Simulation summary

Q: What does rVV10 give for a 2D slab of MgTeMoO6 [#18] (2-layer-thick film) (remark: doubtful)?
A: The hole effective mass (harmonic mean over directions) is 3.646 m0.

Task: estimate the r²SCAN+D3(BJ) result for GaAgP2Se6 [#5].
Answer: hole effective mass (harmonic mean over directions) 0.643 m0 and median ħω of optical transitions 4.637 eV

Task: estimate the DFT (r2SCAN) result for GaInYN3 [#4] (remark: doubtful).
Answer: hole effective mass (harmonic mean over directions) 1.702 m0

Q: What does DFT (PBEsol) give for ZnBaSe2 [#62] (remark: doubtful)?
A: The hole effective mass (harmonic mean over directions) is 0.615 m0.